DFT results

CH2* on Ru(0001) by optB88-vdW//rev-vdW-DF2 (remark: the same calculation in rev-vdW-DF2 missed its lab check) -> formation energy relative to CH4(g) and H2(g) 0.51 eV
N(CH3)2* on Mo(321) by r²SCAN+rVV10//rev-vdW-DF2 (remark: the same calculation in rev-vdW-DF2 missed its lab check) -> reaction energy to form it from the gases CH4, NH3 and H2 0.10 eV
Cl_i in a-InGaZnO4 (quench rate 270 K/ps), EF = E_CBM, with respect to ½Cl2, site geometry at charge -1: chloride ion, d(Cl–Zn) = 2.36 Å, d(Cl–In) = 2.70 Å by HSE06 (remark: a learned potential made the glass; not checked against measurements; one site in one model; includes a lasting rearrangement of the glass) -> formation energy in charge state -1 -0.75 eV